Computed values

| crystal | symmetry | method | elastic Debye temperature [K] | experiment |
|---|---|---|---|---|
| rock-salt GaN | Fm-3m | GFN1-xTB (tight binding) | 485.2 | GaN (P63mc): Debye temperature = 600 K (298 K) |
| AlB2-type B2Ta | P6/mmm, no. 191 | PBEsol | 652.2 | Debye temperature = 452 K (calorimetric, low temperature, acoustic modes only convention, low-temperature heat capacity) |
| zinc-blende CdO | - | PBE | 226.8 | CdO (cubic, Fm-3m): Debye temperature = 415 K |
| orthorhombic BaTe3Zr | Pnma, no. 62 | r²SCAN | 184.9 | - |